Calculated properties

zinc blende gallium(III) arsenide, Ir_Ga center, charge 0, spin 1, about Cs symmetry, nucleus: Ga with 4 As at 2.45 to 2.49 Å, 3.99 Å from the atom with the most spin, mean of 2 alike / PBEsol on HSE06 geometries (remark: the ground state is unsure; the isotropic part lacks core polarization) / isotropic ⁶⁹Ga hyperfine coupling a: 41.3 MHz / axial ⁶⁹Ga hyperfine coupling b (A∥ = a + 2b): 2.00 MHz
beta-gallium(III) oxide (C2/m), Cᵢ center, charge +1, spin 1/2, about C1 symmetry, nucleus: Ga with 6 O at 1.92 to 2.07 Å, 2.68 Å from the atom with the most spin / DD-PBE0 on HSE06 geometries (remark: this charge is never the stable one; the isotropic part lacks core polarization) / isotropic ⁶⁹Ga hyperfine coupling a: 194 MHz / axial ⁶⁹Ga hyperfine coupling b (A∥ = a + 2b): 5.68 MHz